DFT results

Task: estimate the r2SCAN meta-GGA result for a 2D sheet of monoclinic ZnSn4MgO6 (Cm, #8) (1-layer).
Answer: calculated smallest direct gap 2.730 eV

Q: What does DFT-LDA give for the (010) facet of orthorhombic PdCs2S2 (Immm, #71) (film thickness 18.4 Å)?
A: The electron affinity is 3.16 eV.

Task: estimate the HSE06 hybrid DFT result for the (100) facet of orthorhombic GaCdNO (Pca21, #29) (film thickness 11.6 Å).
Answer: mean distance to the nearest neighbour 1.945 Å, distance between the film's outermost nuclei 9.936 Å and shortest distance between two atoms 1.802 Å

Task: estimate the PET-OMat-S (machine-learned potential) result for Cu3Ag2Al4 (Imm2).
Answer: transverse speed of sound in a polycrystal 2.100 km/s and elastic Debye temperature 287.7 K